r2SCAN predicts that Zr2V3Ir (R-3m) (remark: doubtful: the average over energy may be far from the value at the Fermi level itself, and can even change the other way) has a near-Fermi-level density of states (DOS, window half-width ≈ 0.4 eV) of 0.763 states/eV per atom.

HSE06 predicts that MgAuCu2 (I4/mmm) (remark: doubtful: it includes the strain energy of another functional's geometry) has a formation enthalpy of -0.2 eV/atom.

r2SCAN gives the (110) surface of TiWB2 (Amm2) (5.5 Å film) a near-Fermi-level density of states (DOS, window half-width ≈ 0.2 eV) of 0.484 states/eV per atom.

HSE06 gives the (100) surface of Au8In (C2/m) (8.6 Å film) (remark: doubtful) a near-Fermi-level density of states (DOS, window half-width ≈ 0.2 eV) of 0.259 states/eV per atom.